GeSi5 (P3m1), +1% uniaxial strain along [0001] by GGA-PBE -> directional harmonic mean hole mass ⟨1/m_h*⟩⁻¹ 0.192 mₑ, strain energy 1.092 meV/atom, uniaxial stress σ (positive in tension) 1.687 GPa